Ni-decorated Σ11 (113)[1$\bar{1}$0] STGB of FCC Rh, on Rh sites, solute coverage 2.78 atoms/nm² by PBEsol (remark: the functionals differ on the solute's moment) => local magnetic moment on the Ni solute 0.00 μ_B
Ni substituting for Al at the Σ5 (310)[001] symmetric tilt grain boundary in CsCl-type RuAl, 1.18 solute atoms per nm² by PBEsol (remark: the functionals differ on the solute's moment) => local magnetic moment on the Ni solute 0.00 μ_B